Pt2Cu3 (R-3m)
functional: PBEsol
elastic stiffness constant C33: 333.0 GPa
elastic stiffness constant C44: 60.83 GPa
polycrystalline Poisson's ratio ν (Hill average): 0.331
aggregate compressional wave velocity V_P: 4.708 km s⁻¹
aggregate shear-wave velocity V_S: 2.369 km s⁻¹
Debye temperature derived from elastic moduli: 335.8 K

In3PSb2 (P3m1)
functional: PBEsol
elastic stiffness constant C33: 90.80 GPa
elastic stiffness constant C44: 20.01 GPa
polycrystalline Poisson's ratio ν (Hill average): 0.301
empirically predicted hardness H_V: 3.342 GPa
aggregate compressional wave velocity V_P: 3.773 km s⁻¹
aggregate shear-wave velocity V_S: 2.015 km s⁻¹

Mg2SiTe4 (I-42m)
functional: GAM
elastic stiffness constant C33: 30.50 GPa
elastic stiffness constant C44: 16.09 GPa
polycrystalline Poisson's ratio ν (Hill average): 0.289
aggregate compressional wave velocity V_P: 3.117 km s⁻¹
aggregate shear-wave velocity V_S: 1.697 km s⁻¹
Debye temperature derived from elastic moduli: 169.8 K

BaPtGa3 (I4mm)
functional: PBEsol
elastic stiffness constant C33: 116.7 GPa
elastic stiffness constant C44: 37.47 GPa
polarization-averaged intraband plasma energy: 5.029 eV
ħω_p,ab: 5.478 eV
bare c-axis plasma frequency ω_p,c: 3.980 eV
direction-averaged resistivity scaling figure of merit (ρ_0λ): 13.10 10⁻¹⁶ Ω m²

Sn4S3SeTe4 (P3m1)
functional: r2SCAN+rVV10
elastic stiffness constant C33: 29.30 GPa
elastic stiffness constant C44: 9.66 GPa
polycrystalline Poisson's ratio ν (Hill average): 0.292

Nb2WB6 (R-3m)
functional: PBEsol
elastic stiffness constant C33: 422.7 GPa
elastic stiffness constant C44: 206.7 GPa
polycrystalline Poisson's ratio ν (Hill average): 0.245
aggregate compressional wave velocity V_P: 7.974 km s⁻¹
aggregate shear-wave velocity V_S: 4.636 km s⁻¹
Debye temperature derived from elastic moduli: 737.8 K

Y2ZnPd3 (R-3m)
functional: HSE06
elastic stiffness constant C33: 203.6 GPa
elastic stiffness constant C44: 21.31 GPa
polycrystalline Poisson's ratio ν (Hill average): 0.340
aggregate compressional wave velocity V_P: 4.367 km s⁻¹
aggregate shear-wave velocity V_S: 2.149 km s⁻¹
Debye temperature derived from elastic moduli: 270.4 K

TiPtGe (P-6m2)
functional: HSE06
elastic stiffness constant C33: 266.3 GPa
elastic stiffness constant C44: 71.91 GPa
polycrystalline Poisson's ratio ν (Hill average): 0.330
aggregate compressional wave velocity V_P: 4.987 km s⁻¹
aggregate shear-wave velocity V_S: 2.510 km s⁻¹
Debye temperature derived from elastic moduli: 338.4 K

CsRbPtH2 (R3m)
functional: LDA
elastic stiffness constant C33: 29.12 GPa
elastic stiffness constant C44: 3.83 GPa
polycrystalline Poisson's ratio ν (Hill average): 0.371
aggregate compressional wave velocity V_P: 2.163 km s⁻¹
aggregate shear-wave velocity V_S: 0.979 km s⁻¹
Debye temperature derived from elastic moduli: 109.4 K

Nb3Mo2Rh (P4/mmm)
functional: PBEsol
elastic stiffness constant C33: 401.1 GPa
elastic stiffness constant C44: 50.33 GPa
polarization-averaged intraband plasma energy: 4.412 eV
ħω_p,ab: 4.693 eV
bare c-axis plasma frequency ω_p,c: 3.789 eV
direction-averaged resistivity scaling figure of merit (ρ_0λ): 12.87 10⁻¹⁶ Ω m²

MgLaCuGa2 (I-4m2)
functional: PBEsol
elastic stiffness constant C33: 104.9 GPa
elastic stiffness constant C44: 51.48 GPa
polarization-averaged intraband plasma energy: 4.863 eV
ħω_p,ab: 4.531 eV
bare c-axis plasma frequency ω_p,c: 5.468 eV
direction-averaged resistivity scaling figure of merit (ρ_0λ): 14.07 10⁻¹⁶ Ω m²

RbLiTeI6 (P312)
functional: HISS
elastic stiffness constant C33: 9.00 GPa
elastic stiffness constant C44: 3.90 GPa
polycrystalline Poisson's ratio ν (Hill average): 0.306
aggregate compressional wave velocity V_P: 1.874 km s⁻¹
aggregate shear-wave velocity V_S: 0.990 km s⁻¹
Debye temperature derived from elastic moduli: 91.97 K

Sc3SbBi2 (P-3m1)
functional: LDA
elastic stiffness constant C33: 101.1 GPa
elastic stiffness constant C44: 55.64 GPa
polycrystalline Poisson's ratio ν (Hill average): 0.287
aggregate compressional wave velocity V_P: 3.996 km s⁻¹
aggregate shear-wave velocity V_S: 2.184 km s⁻¹
Debye temperature derived from elastic moduli: 248.8 K

Pd3InCu2 (P-3m1)
functional: PBEsol
elastic stiffness constant C33: 270.8 GPa
elastic stiffness constant C44: 62.23 GPa
polarization-averaged intraband plasma energy: 5.816 eV
ħω_p,ab: 5.764 eV
bare c-axis plasma frequency ω_p,c: 5.918 eV
direction-averaged resistivity scaling figure of merit (ρ_0λ): 10.07 10⁻¹⁶ Ω m²

YAuNiGe2 (I-4m2)
functional: PBEsol
elastic stiffness constant C33: 201.3 GPa
elastic stiffness constant C44: 44.25 GPa
polarization-averaged intraband plasma energy: 4.970 eV
ħω_p,ab: 4.362 eV
bare c-axis plasma frequency ω_p,c: 6.003 eV
direction-averaged resistivity scaling figure of merit (ρ_0λ): 13.16 10⁻¹⁶ Ω m²

La3NiAg2 (P4/mmm)
functional: r²SCAN
elastic stiffness constant C33: 77.45 GPa
elastic stiffness constant C44: 3.01 GPa
polycrystalline Poisson's ratio ν (Hill average): 0.434
aggregate compressional wave velocity V_P: 3.021 km s⁻¹
aggregate shear-wave velocity V_S: 1.030 km s⁻¹
Debye temperature derived from elastic moduli: 118.2 K

Ti3ZnCo2 (P4/mmm)
functional: r²SCAN
elastic stiffness constant C33: 199.4 GPa
elastic stiffness constant C44: 63.95 GPa
polycrystalline Poisson's ratio ν (Hill average): 0.360
aggregate compressional wave velocity V_P: 5.916 km s⁻¹
aggregate shear-wave velocity V_S: 2.769 km s⁻¹
Debye temperature derived from elastic moduli: 388.7 K

Sc2RuPd (P4/mmm)
functional: HSE06
elastic stiffness constant C33: 249.4 GPa
elastic stiffness constant C44: 55.82 GPa
polycrystalline Poisson's ratio ν (Hill average): 0.279
aggregate compressional wave velocity V_P: 5.629 km s⁻¹
aggregate shear-wave velocity V_S: 3.118 km s⁻¹
Debye temperature derived from elastic moduli: 402.2 K

Ba3In3Ge2SbO14 (P321)
functional: PBEsol
elastic stiffness constant C33: 160.3 GPa
elastic stiffness constant C44: 26.61 GPa
polycrystalline Poisson's ratio ν (Hill average): 0.393
aggregate compressional wave velocity V_P: 4.465 km s⁻¹
aggregate shear-wave velocity V_S: 1.874 km s⁻¹
Debye temperature derived from elastic moduli: 251.2 K

YRu2In2C (P4/mmm)
functional: PBEsol
elastic stiffness constant C33: 191.9 GPa
elastic stiffness constant C44: 64.44 GPa
polarization-averaged intraband plasma energy: 3.538 eV
ħω_p,ab: 3.240 eV
bare c-axis plasma frequency ω_p,c: 4.068 eV
direction-averaged resistivity scaling figure of merit (ρ_0λ): 14.84 10⁻¹⁶ Ω m²

Hf5AlC2 (P-6m2)
functional: PBEsol
elastic stiffness constant C33: 265.2 GPa
elastic stiffness constant C44: 90.04 GPa
polycrystalline Poisson's ratio ν (Hill average): 0.226
aggregate compressional wave velocity V_P: 4.807 km s⁻¹
aggregate shear-wave velocity V_S: 2.859 km s⁻¹
Debye temperature derived from elastic moduli: 367.9 K

SrMgCu2Si2 (P-3m1)
functional: HSE06
elastic stiffness constant C33: 106.5 GPa
elastic stiffness constant C44: 39.61 GPa
polycrystalline Poisson's ratio ν (Hill average): 0.217
aggregate compressional wave velocity V_P: 5.571 km s⁻¹
aggregate shear-wave velocity V_S: 3.350 km s⁻¹
Debye temperature derived from elastic moduli: 417.2 K

YCu2Al3 (P6/mmm)
functional: AM05
elastic stiffness constant C33: 229.6 GPa
elastic stiffness constant C44: 86.41 GPa
polycrystalline Poisson's ratio ν (Hill average): 0.208
aggregate compressional wave velocity V_P: 6.448 km s⁻¹
aggregate shear-wave velocity V_S: 3.915 km s⁻¹
Debye temperature derived from elastic moduli: 508.3 K

Nb2W2MoC5 (P3m1)
functional: PBEsol
elastic stiffness constant C33: 856.8 GPa
elastic stiffness constant C44: 169.7 GPa
polycrystalline Poisson's ratio ν (Hill average): 0.263
aggregate compressional wave velocity V_P: 7.415 km s⁻¹
aggregate shear-wave velocity V_S: 4.203 km s⁻¹
Debye temperature derived from elastic moduli: 632.5 K